Formula & Space group & Method & Result \\
\hline
monoclinic Ti$_{4}$TaWAl$_{6}$ & C2/m & r2SCAN & mass density 6.257 g/cm^3; mean nearest-neighbour distance 2.771 Å; lattice constant a 7.943 Å; unit-cell edge length b 8.164 Å; unit-cell edge length c 6.204 Å; lattice angle β of the conventional cell 108.7 ° \\
Ba2Al3GaO8 & P1 & r2SCAN & mass density 4.354 g/cm^3; mean nearest-neighbour distance 1.896 Å; lattice constant a 5.208 Å; unit-cell edge length b 5.262 Å; unit-cell edge length c 8.832 Å; mean Al–neighbor distance (4 nearest neighbors) 1.754 Å \\